DFT results

Formula	Space group	Method	Result
ordered Sr0.625Ca0.375	#123	r2SCAN	V/N 51.4 Å³ per atom
TlCu3Te3	R-3	r²SCAN+rVV10	reflectivity at 450 nm 30 %; reflectivity at 550 nm 19 %; reflectivity at 633 nm 23 %; reflectivity at 650 nm 24 %
SrCaLa2Ir	#123	r2SCAN	DOS(EF) 0.63 per eV per atom
Ca5Cr3O12Cl	#173	r²SCAN+U	distance between the nearest chromium and oxygen atoms 1.67 Å; distance between the nearest calcium and oxygen atoms 2.29 Å; distance between the nearest calcium and chlorine atoms 2.76 Å
ZrTiNi2	Amm2	r2SCAN	Zr 4d electron count per atom (filled states) 3.3; zirconium 4d band centre (filled states only, Fermi level at zero) -2.44 eV; Ti 3d electron count per atom (filled states) 2.9; titanium 3d band centre (filled states only, Fermi level at zero) -1.88 eV; Ni 3d electron count per atom (filled states) 8.8; nickel 3d band centre (filled states only, Fermi level at zero) -2.49 eV
PbAcO	#129	r²SCAN+rVV10	V/N 25.9 Å³ per atom
Gd3Ru	#62	r2SCAN	avg. Bader charge (Gd) 0.80 e; avg. Bader charge (Ru) -2.39 e
Li6HfTi2N6	#147	r2SCAN	V/N 9.3 Å³ per atom
TlScSn2Cl8	#2	r²SCAN+rVV10	theoretical VBM–CBM gap 3.10 eV
La4Au3O4Cl	Amm2	r²SCAN shifted to the HSE06 gap	na(589 nm) 5.91; refractive index along the b axis at 589 nm 4.07; refractive index nc at 589 nm 3.63
Sc2TiCo2	#71	r2SCAN	avg. Bader charge (Sc) 1.46 e; avg. Bader charge (Ti) 0.69 e; avg. Bader charge (Co) -1.81 e
NiCu6Zn	P4/mmm	r2SCAN	V/N 11.5 Å³ per atom